First-principles data

Task: estimate the r²SCAN result for a neutral Ba interstitial in BaTl2Cr2O8 (R-3m) (26-atom cell, from the pure elements) (remark: doubtful).
Answer: defect formation energy -0.45 eV

Q: What does LDA give for a neutral native P interstitial in orthorhombic Ga3BP4 (Amm2, #38) (32-atom cell, chemical potentials of the pure elements) (remark: doubtful: it includes the strain energy of another functional's geometry)?
A: The defect formation energy is 0.72 eV.

Task: estimate the BEEF-vdW result for a neutral Mg vacancy (site 3 of 3) in Mg5HfAu6 (P-1) (24-atom cell, from the pure elements).
Answer: defect formation energy 1.58 eV

Q: What does r²SCAN give for a neutral Bi vacancy in Sr2Bi2O5 (P21/c) (36-atom cell, from the pure elements)?
A: The defect formation energy is 5.21 eV.

Q: What does MACE-MPA-0 (machine-learned potential) give for a neutral Ag vacancy (next to 7 Ag and 3 Se) in monoclinic CsAg3Se2 (C2/m, #12) (36-atom cell, chemical potentials of the pure elements)?
A: The defect formation energy is 0.34 eV.

Task: estimate the SCAN+rVV10 result for a neutral Al-on-Ga antisite (site 2 of 3) in tetragonal Ga2AlP3 (P-4m2, #115) (48-atom cell, chemical potentials of the pure elements) (remark: doubtful: it includes the strain energy of another functional's geometry).
Answer: defect formation energy -0.59 eV

Task: estimate the vdW-DF3-opt2 result for a neutral P-on-Ga antisite (site 3 of 3) in In3Ga3P2As4 (P3m1) (48-atom cell, from the pure elements) (remark: doubtful: it includes the strain energy of another functional's geometry).
Answer: defect formation energy 1.76 eV

Q: What does PET-OMat-S+D3(BJ) (machine-learned potential) give for a neutral Sb-on-Ga antisite (next to 2 As and 2 Sb) in orthorhombic In2Ga2As3Sb (Pmm2, #25) (32-atom cell, chemical potentials of the pure elements)?
A: The defect formation energy is 1.44 eV.

Task: estimate the GGA-PBEsol result for a neutral Ti vacancy in trigonal Zr3Ti3NiSb2 (P31m, #157) (27-atom cell, chemical potentials of the pure elements).
Answer: defect formation energy 2.58 eV

Q: What does GGA-PBEsol give for a neutral Ge vacancy in triclinic CsGeBrI2 (P1, #1) (30-atom cell, chemical potentials of the pure elements) (remark: doubtful)?
A: The defect formation energy is 1.12 eV.

Q: What does GGA-PBEsol give for a neutral Zn-on-Cd antisite in monoclinic MgCdZn2Te4 (Pm, #6) (32-atom cell, chemical potentials of the pure elements)?
A: The defect formation energy is -0.07 eV.

Q: What does HSE give for a neutral La vacancy (14-fold site) in trigonal La9In3C2 (P-3m1, #164) (28-atom cell, chemical potentials of the pure elements) (remark: doubtful: it includes the strain energy of another functional's geometry)?
A: The defect formation energy is 2.27 eV.

Q: What does r²SCAN+rVV10 give for a neutral vanadium-on-Fe antisite in orthorhombic VRuFePt (Pmmm, #47) (32-atom cell, chemical potentials of the pure elements) (remark: doubtful: it includes the strain energy of another functional's geometry)?
A: The defect formation energy is -0.64 eV.

Task: estimate the r²SCAN result for a neutral Al-on-Ag antisite in tetragonal TiCoAgAl (P4mm, #99) (32-atom cell, chemical potentials of the pure elements) (remark: doubtful: the cells may be in different spin or electronic states, so their differences needn't come from the stated change).
Answer: defect formation energy -1.26 eV

Q: What does AM05 give for a neutral Ge vacancy (site 3 of 7) in Ge11Si (R3) (48-atom cell, Si-rich) (remark: doubtful: it includes the strain energy of another functional's geometry)?
A: The defect formation energy is 2.37 eV.

Task: estimate the MACE-MPA-0 (machine-learned potential) result for a neutral Si-on-Pd antisite in monoclinic Hf3Pd4Ge2Si2 (C2/m, #12) (33-atom cell, chemical potentials of the pure elements).
Answer: defect formation energy 1.75 eV